tetragonal lithium ruthenium oxide (Li$_2$RuO$_4$) (P4$_1$22, no. 91); r2SCAN meta-GGA; on-site magnetic moment m_Ru 0.93 μB
CaAu2In4 (Cmmm); r2SCAN meta-GGA; ρλ along the worst axis 29.1 ×10⁻¹⁶ Ω m²
triclinic thallium hafnium sulfide (Tl$_4$HfS$_4$) (P-1, no. 2); r²SCAN + spin-orbit coupling; energy separation of the spin-split valence bands 0.00 meV; spin-splitting parameter α of the valence band 0.00 eV Å; spin-splitting energy ΔE (CB) 0.00 meV; CB spin-splitting coefficient α 0.00 eV Å
KPb2MnBr8 (P2/m); r²SCAN+U+rVV10; enthalpy of formation -1.1 eV/atom
tetragonal TiTa$_2$Fe$_3$ intermetallic (P4/mmm, no. 123); r2SCAN meta-GGA; volume dependence of the magnetic moment, ∂ln m/∂ln V 3.36; hydrostatic bulk modulus 178 GPa
monoclinic Cr$_4$MnGa intermetallic (C2/m, no. 12); r2SCAN meta-GGA; enthalpy of formation 0.0 eV/atom
monoclinic ordered Ba$_{0.5}$Sr$_{0.5}$As (Cm, no. 8); r²SCAN+rVV10; mean Ba Bader volume 28.0 Å³; mean Sr Bader volume 21.1 Å³; mean As Bader volume 37.2 Å³
triclinic CuO$_{24}$P$_6$Ti$_3$V$_2$ (P1, no. 1); r²SCAN+U; E$_{hull}$ 68 meV atom⁻¹; crystal density 3.34 g/cm^3
monoclinic thallium lead niobium oxide (Tl$_2$PbNb$_2$O$_7$) (C2/m, no. 12); r²SCAN+rVV10; hole effective mass along a direction 11° from [10−1] 0.44 m0; m*$_h$,b 0.75 m0; hole effective mass along a direction 26° from [101] 1.1 m0
rhombohedral rubidium thallium vanadium bromide (RbTl$_2$VBr$_6$) (R-3, no. 148); r²SCAN+U+rVV10; calculated E$_g$ (direct) 1.40 eV; calculated E$_{gap}$ with SO coupling 1.30 eV
monoclinic rubidium actinium neptunium selenide (Rb$_3$Ac$_2$NpSe$_6$) (C2/m, no. 12); r²SCAN+rVV10; NN Np–Se separation 2.99 Å; NN Ac–Se separation 3.11 Å; NN Rb–Se separation 3.44 Å
monoclinic strontium copper fluoride (Sr$_2$CuF$_8$) (C2/m, no. 12); r2SCAN meta-GGA; DOS at E$_F$ 0.10 per eV per atom